NiYLa2 in P4mm, tetragonal, (110) facet, 4.9 Å thick film
functional: r2SCAN
work function: 2.63 eV

NiCaSi2 in P6_3/mmc, hexagonal, (11-20) facet, 3.8 Å thick film
functional: LDA
density of states within about 0.2 eV of the Fermi level: 0.765 states/eV per atom

NaAlPO4F in C2/c, As substituting for P, 1 in 4
functional: r2SCAN+rVV10
substitution energy: 4.02 eV

D022 HfGa3 in I4/mmm, Sn substituting for Ga (site 2 of 2), 1 in 27
functional: LDA
density of states within about 0.4 eV of the Fermi level: 0.268 states/eV per atom